Computed values

formula  system  method  remark  result
SiO<sub>2</sub>/4H-SiC(11-20) interface with one nearby C atom replaced by Si  0.3 Å into the 4H-SiC from interface 2, at a site bonded to 1 O + 3 Si  r2SCAN  one site in one model; the same calculation in HSE06 missed its lab check  transition level above valence band of 4H-SiC (+1/0) 0.95 eV
O vacancy near the Al<sub>2</sub>O<sub>3</sub>/4H-SiC(0001) interface  0.5 Å into the amorphous Al2O3 from interface 2, the C face, (000-1), of 4H-SiC against Al2O3, at a site bonded to 1 Al + 1 C  r2SCAN  one site in one model; a metastable level in HSE06; includes a wider rearrangement of the stack; the carrier is trapped on other atoms nearby; not converged with the cell's size; the same calculation in HSE06 missed its lab check  transition level above valence band of 4H-SiC (0/-1) 1.23 eV; transition level above valence band of 4H-SiC (-1/-2) 0.81 eV